DFT results

| compound | functional | remark | intrinsic Seebeck coefficient along the a axis at 300 K [μV/K] | intrinsic Seebeck coefficient along the a axis at 600 K [μV/K] | intrinsic Seebeck coefficient along the a axis at 900 K [μV/K] | intrinsic c-axis thermopower at 300 K [μV/K] | intrinsic c-axis thermopower at 600 K [μV/K] | intrinsic c-axis thermopower at 900 K [μV/K] |
|---|---|---|---|---|---|---|---|---|
| beta-moly disilicide | r²SCAN+SOC | The undoped crystal's own electrons and holes change the coefficient by 10 μV/K or more up to 10¹⁹ per cm³ at 300 K, up to 10²⁰ at 600 K and up to 10²⁰ at 900 K, and the second set's often at heavier doping and lower temperature too. Those values hang on the gap, and on giving electrons and holes the same relaxation time. HSE06 gives these bands a gap of 0.54 eV | -52 | -30 | -10 | 46 | 69 | 111 |